MgBeTi₂V₂O₈ (C222₁)
functional: r2SCAN+U
maximum atomic magnetic moment μ_max: 1.80 μ_B
saturation magnetization: 0.00 T
lowest energy among non-FM spin configurations, referenced to FM: -231.4 meV per magnetic atom

Hf₂IrAl₃ (Ama2)
functional: r2SCAN
shear modulus: 99 GPa
elastic modulus: 247 GPa

BeTe (P6₃mc), temperature: 300
functional: r2SCAN+rVV10
highest principal lattice thermal conductivity (LTC) at room temperature from an r2SCAN phonon BTE calculation: 62.96 W/mK
isotope-pure κ_ph at room temperature, averaged over directions (BTE, r2SCAN): 110.54 W/mK
relative weight of four-phonon processes in the scattering of heat-conducting phonons at room temperature (r2SCAN Boltzmann transport): 10.3 %
phonon MFP at 50% of cumulative κ_L at room temperature from the Boltzmann transport equation with r2SCAN: 147.0 nm
a-axis lattice thermal conductivity at room temperature (r2SCAN, phonon BTE): 62.96 W/mK
b-axis κ_l at room temperature obtained by solving the BTE with the r²SCAN functional: 62.96 W/mK

Ba3Al3Ge2Si (P-62m), spin-orbit: if heavy
functional: r2SCAN
ω_log (r2SCAN, with any SOC correction): 7.8 meV
clean-limit London penetration depth (r2SCAN, with any spin-orbit correction): 93 nm
ξ_clean (r²SCAN, incl. spin-orbit coupling correction, if any): 28 nm
spread of the SC gap Δ(k) over the FS (r2SCAN, incl. any SOC correction): 23 %
λ × mean-squared phonon energy from r2SCAN (SOC correction included, if any): 169 meV²